DFT-PBEsol run on Al2CrN3 (Pmmn) (remark: not the ground state; doubtful) finished: electronic DOS in a window of about ±0.4 eV centered on the Fermi energy = 0.344 states/eV per atom, near-E_F spin polarization = 52.43 %
r2SCAN+rVV10 run on Li7Pb2 (Cmmm) finished: electronic DOS in a window of about ±0.4 eV centered on the Fermi energy = 0.171 states/eV per atom
DFT-r2SCAN run on Cu6SeO5 (P3m1), at 1.5 GPa finished: electronic DOS in a window of about ±0.4 eV centered on the Fermi energy = 0.600 states/eV per atom
rSCAN run on Ba2O8Ti3Y (P4/mmm) finished: electronic DOS in a window of about ±0.4 eV centered on the Fermi energy = 0.314 states/eV per atom